First-principles data

| crystal | system | functional | remark | result |
|---|---|---|---|---|
| Si(100)-(2×1), with one NH2 and one H on each dimer, and every NH2 on the same side of the row | band of the Si-H stretch of SiH bonded to three Si (one mode per cell) at the reacting site before the step N-H* + SiMe3(NMe2) → N-SiMe3* + HNMe2, 1.2 nm² cell | DFT-PBEsol | not checked against measurements | integrated IR absorption intensity per cell, polarised along the surface normal 17 km/mol |
| loss of a C atom from CH3C* to the Ni(111) surface, leaving CH3* + C* | - | rev-vdW-DF2 | - | breaking C–C bond length in the transition state 2.13 Å; ν‡ (magnitude of the imaginary frequency, fixed slab) 300 cm⁻¹; net charge on the adsorbate at the saddle point (Bader partitioning) -0.49 e; ΔZPE‡ (forward) -0.07 eV |
| a-HfO2 with a surface OH coverage of 6.7 per nm² | reaction [C4H4N]* + Hf(NMe2)4 → NMe2* + [C4H4N]Hf(NMe2)3 (Hf(NMe2)4 = tetrakis(dimethylamido)hafnium) at a full inhibitor layer of pyrrole (bound by pyrrole + OH* → C4H4N* + H2O; 3.3 per nm²), less one molecule per cell,, supercell area of 1.19 nm² | HSE06-D3(BJ)//r2SCAN+rVV10 | not checked against measurements; one patch of a glass that a learned potential made | ΔEr for forming the adsorbed products from the non-interacting reactants -0.81 eV; reaction energy between isolated reactants and isolated products 0.01 eV |
| amorphous In-Ga-Zn oxide (In:Ga:Zn = 1:1:2) | Zn atom (bonded to 4 O at 1.91 to 2.02 Å), defect-free, quenched sample 5 | HSE06 on r2SCAN geometries | such values missed their lab check; a learned potential made the glass | ⁶⁷Zn quadrupolar coupling constant C_Q 17.4 MHz |